Simulation summary

Crystal; Space group; Method; Volume [Å³ per atom]
NiHf2Si2; Immm; r2SCAN+rVV10; 15
LiMgPtSb; F-43m; r2SCAN meta-GGA; 17
Pb3SnS4; P4/mmm; r2SCAN+SOC; 26
Ag2Pd6Zr3Hf; I4mm; r2SCAN meta-GGA; 17